Q: What does DFT (r2SCAN) give for Hf12Re5Os4Au5 (space group P4/mmm)?
A: The ΔH$_{f}$ is -0.59 eV per atom.